First-principles data

At the PBE0 level, calcium lead fluoride (CaPbF4) (space group I4_1/amd) shows a calculated energy gap of 6.84 eV. At the DFT-r2SCAN level, copper platinum oxide (CuPt5O8) (space group P-4m2) shows a calculated energy gap of 0.00 eV. According to DFT-r2SCAN, ThTi2Ge2C (space group P4/mmm) has a net magnetization of 0.00 μB per atom. According to DFT-r2SCAN, BaSrMn2O6 (space group Fm-3m) has a maximum magnetic moment on an individual atom of 2.36 μ_B, a spontaneous magnetization of 0.00 T and a lowest energy among non-FM spin configurations, referenced to FM of -41 meV per magnetic atom. At the DFT-r2SCAN level, Ra2GaO3Cl (space group P4/nmm) shows a mass density of 7.54 g cm⁻³, a decomposition energy (negative if stable) of 89 meV/atom and an atomisation energy per atom of 4.75 eV atom⁻¹. According to PBEsol+DMFT at 600 K, paramagnetic, Fe(BF4)F (space group P4/n) (double counting: following, kelvin: 600) has a band gap of the paramagnetic state from DMFT of 5.4 eV, a largest long-lived local moment of the paramagnet along a single axis from dynamical mean-field theory of 3.9 μ_B and a maximum instantaneous local moment along a single axis (DMFT) of 3.94 μ_B. According to DFT-r2SCAN, Mn3NiZnIn intermetallic (space group P3m1) has a net magnetization of 2.09 μB per atom. At the DFT-HSE06 level, zircon-type tantalum borate shows a net magnetization of 0.00 μB per atom. At the DFT-r2SCAN level, KFeAs2 (space group P21/m) shows a formation energy per atom of -0.37 eV atom⁻¹. At the r²SCAN+rVV10 level, CdGaAlTe4 (space group I-4) shows a formation energy per atom of -0.48 eV atom⁻¹. According to r²SCAN+rVV10, zinc hydroxyfluoride (space group P6_3mc) has a mass density of 4.22 g cm⁻³ and an atomisation energy per atom of 3.76 eV atom⁻¹. According to DFT-PBE, potassium bismuth arsenide (K3Bi4As3) (space group P-3) has a volume per atom of 43.8 Å³ per atom.